{"compound": "In3Al", "space_group": "P4/mmm", "method": "PET-OMAD-S (machine-learned potential)", "remark": "without LO-TO splitting", "highest phonon wavenumber at q = 0 (without LO–TO splitting) [cm⁻¹]": 196}